Calculated properties

## zircon-type O4SiZr, substitutional P on the Si site paired with substitutional P on the Si site, charge-state-specific ground-state geometry
DFT-HSE06 results
remark: not checked against measurements
minimum principal component of the elastic dipole tensor for q = 0 (positive = expansive): 3.4 eV
P_2 (q = 0), elastic dipole tensor eigenvalue with P_1 ≤ P_2 ≤ P_3 (positive for expansion): 4.1 eV
maximum eigenvalue of the elastic dipole tensor P_ij for q = 0 (positive = expansive): 7.7 eV

## gallium aluminum phosphide (GaAl3P4) (space group #215), substitutional In on the Al site, ordered compound, μ_i set to the pure elements
r2SCAN with HSE06 band edges results
remark: not checked against measurements
formation energy for E_F in the middle of the band gap: 0.88 eV
defect charge state q (E_F at midgap): 0.00 e

## neutral aqueous hydrolysis of SiH2(GeH3)–GeH3 (a cluster mimicking SiGe) at the Si–Ge bond, microsolvated with 1 extra H2O, in neat H2O, adduct-free direct route
ωB97M-V/SMD//B3LYP-D4 results
remark: this method missed its lab check; ωB97M-V's barriers for Ge and SiGe are far above those from measured etch rates
ΔG‡ at 25 °C (maximum rise in G from the reactants or any prior minimum): 142.5 kJ/mol
log10 of the per-bond transition state theory rate in s⁻¹ at 25 °C in pure H2O: -12.2

## Al-Zr compound Al3Zr (space group #139), random distribution of Cl on the Zr sublattice, Strukturbericht D023, 5.8 defects/100 lattice sites = 23% of Zr sites, directional average without thermal displacements
r2SCAN + Kubo-Greenwood on PBEsol geometries results
remark: many defects may have changed form on relaxing
residual resistivity ρ_0: 187 micro-ohm cm
ρ_res/c (c = defect concentration): 32 μΩ cm per % of sites

## quartz (O2Si) (space group #154), substitutional As on the Si site paired with substitutional Al on the Si site, total magnetization (μB): 0 for q = 0, 1 for q = -1
DD-r2SCAN + one-dimensional multiphonon theory with HSE06 coupling results
remark: one charge is never the lowest (negative U); near or past the s-wave limit, so it only shows fast capture; such values missed their lab check badly, and real capture can be far faster
electron capture cross-section σ_n at 300 K via direct multiphonon emission, defect charge q = 0 before capture: 1.2e-13 cm²

## corundum (Al2O3), substitutional Ru on the Al site, charge 0, spin 1/2, about C3 symmetry, nucleus: O with 3 Al at 1.85 to 2.02 Å and 1 Ru at 2.03 Å, 2.03 Å from the atom with the most spin, mean of 3 alike
DFT-HSE06 results
¹⁷O isotropic hyperfine coupling constant: -0.77 MHz
anisotropic part b of the ¹⁷O hyperfine interaction (A∥ = a_iso + 2b): -4.00 MHz
¹⁷O NQCC: 2.96 MHz
EFG asymmetry parameter η: 0.63
site spin magnetisation (Voronoi-cell integration): 0.020 electrons
integrated p spin density inside the atomic PAW sphere: 0.010 electrons

## a single Co adatom at a B step (with a triangular microfacet) of Os(0001)
transition-state theory on PBEsol with r2SCAN+rVV10's prefactor results
remark: the same calculation in r2SCAN+rVV10 missed its lab check on barriers
Γ_edge per path for hops along the step foot at 25 °C: 820 s⁻¹
Γ_edge per path for hops along the step foot at 100 °C: 65000 s⁻¹
Γ_edge per path for hops along the step foot at 250 °C: 9.5e+06 s⁻¹
Γ_edge per path for hops along the step foot at 400 °C: 1.5e+08 s⁻¹

## wurtzite GaN (space group #186), interstitial Ga paired with substitutional B on the Ga site, charge-state-specific ground-state geometry
DFT-HSE06 results
remark: not checked against measurements
relaxation volume of the defect with charge 0: 15.7 Å^3
slope of the defect formation energy versus biaxial strain in the (001) plane (tensile positive) for charge state 0: -284 meV/%
strain derivative of the defect formation energy for uniaxial stress along [100] (tensile strain positive), charge state 0, minimum over defect orientations: -115 meV/%
highest slope of formation energy vs. tensile strain among defect orientations, uniaxial stress along [100], charge 0: -59 meV/%

## (OH + H)/Si0.5Ge0.5(100) (Si–OH and Ge–H on each dimer, alternate sides of the row), C atom (in CO; bonded to O, and to Si and Ge of the surface) of reacted CO (inserted into a surface Ge-Si bond), adsorbed at a surface density of 0.82 × 10¹⁴ per cm²
r2SCAN on r2SCAN+rVV10 geometries results
remark: one random arrangement of the alloy; other products may be lower; less sure, as electrons probably drifted into a level that the hole pulls down
Q_Bader of C (final state, incl. core-hole charge): -0.46 e
adsorbate Bader electron gain in the core-hole state (overstates charge transfer): 0.91

## clean AlN(10-10) slab, surface N atom (bonded to 3 Al, and to Sn of the adsorbate; 0.1 Å above the adsorbate-free surface's top heavy atom) beside reacted Sn(NMe2)4 (split into C4H12N2Sn (on Al and N), C2H6N (on Al and N) and C2H6N (on Al)), adsorbed at a surface density of 0.59 × 10¹⁴ per cm²
r2SCAN ΔSCF on r2SCAN+rVV10 geometries results
remark: its lab check passed, but had no case like this; other products may be lower
BE(N 1s) relative to E_vac of the surface prior to adsorption (single-line experimental calibration): 400.76 eV
XPS chemical shift of N 1s from the substrate component: -0.35 eV
initial-state N 1s chemical shift referenced to the substrate signal: -0.14 eV
final-state component of the N 1s CLS (referenced to the substrate line): -0.21 eV

## alpha-quartz GeO2, substitutional Mg on the Ge site, spin-polarized, total moment 0 μB at charge state 0 and 1 μB at charge state -1, not the lowest-energy structure but a metastable one at charge state -1
DFT-r2SCAN results
remark: it has rearranged away from the named sites; this method missed its lab check
(0/−) thermodynamic transition level above the valence band edge: 4.21 eV
(0/−) thermodynamic transition level below the conduction band edge: 0.01 eV

## BN (space group F-43m), Fe on B's site, charge -2, 3 unpaired electrons, no free-carrier scattering
HSE06 (partly with r2SCAN force constants) + T-matrix and Boltzmann transport results
remark: the same calculation in r2SCAN missed its lab check on dopants that give free carriers; the defect's scattering is probably a little low; leaves out scattering by the defect's spin or reorientation; from a small supercell, whose images affect the defect strongly
critical defect concentration for a 10% drop in κ_L at 300 K: 3e+18 per cm³
critical defect concentration for a 50% drop in κ_L at 300 K: 5.2e+19 per cm³

## interstitial Mg in amorphous SiOCN containing 11% H, q = +1, midgap Fermi level, mean over the most stable site in each supercell
r2SCAN+rVV10 on r2SCAN geometries results
remark: not checked against measurements; the glass is a bond-switching model; charge or spin leaves the guest in some cells; the glass settled further in some cells
solution energy relative to bulk Mg: 0.08 eV
dissolution energy with respect to a free Mg atom: -1.74 eV

## InF2(H2O)–OIn(OH)2(H2O) + H3O⁺(aq) (In–O acid hydrolysis, In2O3 cluster model), reactants plus 3 explicit H2O, etchant conc. 1 M, hydrolysis route
LC-ωPBE-D3(BJ)/SMD//B3LYP-D4 results
remark: this method missed its lab check; includes the metal's uptake of water; the metal may hold too few waters; forms with a further bridge, which can be much lower, were left out
Gibbs free energy of the reactant complex relative to the separated reactants at 25 °C: -91.1 kJ/mol
ΔG_TS relative to the free reactants for In–O bond scission at 25 °C: -44.7 kJ/mol
Gibbs energy ΔG of the post-reactive complex relative to the reactants at infinite separation (25 °C): -67.0 kJ/mol

## titanium nitride (TiN) (space group #225), random distribution of W on the Ti sublattice, Ti-site fraction 6%, overall site fraction 2.9/100, no phonons, direction-averaged
LDA + Kubo-Greenwood on PBEsol geometries results
residual resistivity ρ_0: 10.4 micro-ohm cm
ρ_res/c (c = defect concentration): 3.6 μΩ cm per % of sites

## anatase TiO2 (101) (bulk I41/amd, free-standing slab, 6 cation layers), p(2×1), clean surfaces, 2 substitutional Ga at Ti sites with 1 O vacancy per 39 Å² cell, dopants in the middle of the film
r2SCAN+rVV10 results
remark: not checked against measurements
mean change on doping in the bond vectors of cation layer 1, counted from the surface, mean of both faces: 0.02 Å
mean change on doping in the bond vectors of cation layer 2, counted from the surface, mean of both faces: 0.06 Å
mean change on doping in the bond vectors of cation layer 3, counted from the surface, mean of both faces: 0.31 Å

## gas-phase dissociative ionization e⁻ + SbCl3(OMe2) → SbCl2(OMe2)⁺ + Cl + 2 e⁻
PBE0-D3(BJ)//ωB97X-D3(BJ) results
remark: not checked against measurements
thermochemical reaction threshold ΔE(0 K): 10.12 eV

## thermal ALD process for Mo2N with a Mo(CO)6 dose, then a NH3 dose, on Mo/N-terminated β-Mo2N(001), doses: 10 Pa for 2 s then 100 Pa for 10 s, with 5 s purges
a mean-field microkinetic model on rev-vdW-DF2 (worse than guessing on published processes) results
remark: this model missed its lab check; the model lacks some of a nitride's states, so a lack of growth may be false; growth from the precursor alone may be false; the model has no sink for the precursor's carbon, so any that stays limits growth; saturation is unsure, as dense layers rebuild the surface; unlimited, CVD-like growth from an endless supply of gas, off the film's composition, with solid C favoured; the amount may depend on the film's assumed reach; the precursor alone deposits more if its residues can form a compound
net Mo growth per cycle at 400 °C: 2900 atoms/nm²
net N growth per cycle at 400 °C: 2900 atoms/nm²

## adsorbed aluminum cluster of 4 atoms on clean RuO2(110), without surface reaction
RPBE results
remark: the same calculation in r2SCAN+rVV10 missed its lab check; a larger cell may hold a lower, longer shape; rests on an intact structure that is metastable against reacting with the surface; the slab's magnetism may be an artefact
energy of the heaped or upright form relative to the flat-lying form: 0.71 eV

## wurtzite OZn, Li at an interstitial site paired with substitutional N on the O site, charge +1, spin 1/2, about Cs symmetry, nucleus: Zn with 3 O at 1.91 to 2.08 Å, 1 N at 1.96 Å and 1 Li at 2.38 Å, 1.96 Å from the atom with the most spin, mean of 2 alike
DFT-HSE06 results
remark: the isotropic part lacks core polarization
smallest-magnitude principal value of the ⁶⁷Zn hyperfine tensor: -20.3 MHz
zinc-67 hyperfine interaction along the principal axis of intermediate coupling strength: -21.0 MHz
largest-magnitude principal value of the ⁶⁷Zn hyperfine tensor: -25.7 MHz

## amorphous In-Zn-O with In:Zn = 1:3, O atom (bonded to 1 In and 4 Zn; to 4 Zn without the defect; 2.58 Å from the defect) at interstitial H (charge -1; as H on metal; nearest metals Zn at 1.5 Å, Zn at 1.8 Å, Zn at 2.1 Å, Zn at 2.7 Å and Zn at 3.1 Å)
DFT-r2SCAN results
remark: such values missed their lab check; a learned potential made the glass; usually not the lowest form at this charge
oxygen-17 quadrupolar coupling C_Q: 2.63 MHz
EFG asymmetry parameter η: 0.51

## bare bixbyite Y2O3(111), reaction YCl3(py)* + 3 H* (on O) → Y vacancy holding 3 H + YCl3(py)(g) (py = pyridine) at a top Y atom (originally bonded to 5 O), 1.94 nm² cell
HSE06-D3(BJ)//r2SCAN+rVV10 results
remark: not checked against measurements; a state may be metastable
desorption energy of the etching product: 6.71 eV

## Si(110), each top Si atom capped by one H, after adsorption of 3.2 HCl nm⁻², surface unit cell of 1.25 nm²
RPBE//r2SCAN+rVV10 results
remark: a rebuilt layer, which a real surface needn't reach; r2SCAN+rVV10 missed its lab check on level shifts
E_vac(modified) − E_vac(unmodified), each relative to the potential deep in the slab: 0.55 eV

## adsorbed platinum cluster of 2 atoms on clean TiC(100), energetically best arrangement flat on the substrate
r2SCAN+rVV10 results
r_min(Pt-Pt) within the cluster: 2.70 Å
minimum distance to surface C atoms: 1.92 Å
cluster charge by Bader (QTAIM) partitioning: -0.74 e
net Hirshfeld spin moment of the cluster: 0.0 μB
cluster–support adhesion energy, E_adh (gas-phase cluster fixed in the adsorbed geometry as reference, positive for binding): 7.56 eV

## hafnium zirconium oxide (HfZrO4) (space group #7), H at an interstitial site paired with substitutional W on the Hf site, spin-polarized, total moment 1 μB at charge state +2 and 2 μB at charge state +1, not the lowest-energy structure but a metastable one at charge state +1
DFT-r2SCAN results
remark: the pair isn't bound at some charges; such values missed their lab check
Franck–Condon relaxation energy in charge state +2 after a vertical transition from charge state +1: 0.85 eV
Huang–Rhys factor on the q = +2 potential energy surface, starting from the q = +1 structure: 16
effective phonon frequency ħΩ for charge state +2 in the +2/+1 configuration coordinate diagram: 46 meV
Franck–Condon relaxation energy in charge state +1 after a vertical transition from charge state +2: 0.84 eV
Huang–Rhys factor on the q = +1 potential energy surface, starting from the q = +2 structure: 16
effective phonon frequency ħΩ for charge state +1 in the +2/+1 configuration coordinate diagram: 45 meV

## gaseous LaEt2(NH2), name: amidodiethyllanthanum
PBE0-D3(BJ)//ωB97X-D3(BJ) results
remark: not checked against measurements
vertical ionization potential: 7.24 eV
adiabatic ionisation energy: 6.43 eV
adiabatic electron affinity EA_ad: 0.31 eV
VDE of the anion: 0.60 eV

## non-crystalline In–Ga–Zn oxide with [In]:[Ga]:[Zn] = 1:3:2, O atom (bonded to 1 Ga and 3 Zn at 1.89 to 2.00 Å), no defects, quench #8
r2SCAN with semicore states results
remark: such values missed their lab check; a learned potential made the glass
oxygen-17 quadrupolar coupling C_Q: 1.62 MHz

## ferroelectric LiNbO3, Ag at an interstitial site
DFT-r2SCAN results
remark: the spin is unsure; a lower state may be missing
N_unpaired (q = 0): 1

## monoclinic HfO2 (space group P21/c), Sn on Hf's site next to interstitial Cu, charge +1, atom: Cu with 4 O at 1.92 to 2.41 Å, 1 Sn at 2.54 Å and 3 Hf at 2.68 to 2.82 Å, part of the defect
HSE06 ΔSCF on r2SCAN geometries results
remark: such values missed their lab check, which had only other elements
Cu 2p core-level binding energy shift relative to substitutional Cu on the Hf site in charge state -3: 3.13 eV

## amorphous InGaZnO4 with 6.9 OH/nm², band of the O-H stretch of weakly hydrogen-bonded OH bonded to two Zn (one mode per cell) at the reacting site before the step O-H* + O-MoO2Cl* → (O)2MoO2* + HCl (earlier: MoO2Cl2 binds at O-H and loses Cl as HCl), 1.2 nm² supercell
DFT-PBEsol results
remark: one small patch, and a learned potential made the glass
⟨d⟩ of the stretching bonds: 0.977 Å

## orthorhombic F3Y (space group #62), substitutional C on the Y site, μ_i = μ_i(pure element) for every species
DFT-HSE06 results
remark: an unsure finite-size correction; a hybrid suits this metal reservoir poorly; not checked against measurements
defect formation energy at the valence band maximum (q = -5): 50.88 eV

## gaseous Co(NH2)(cod), name: amido(1,5-cyclooctadiene)cobalt
ωB97M-V//ωB97X-D3(BJ) results
spin multiplicity of the lowest electronic state: 3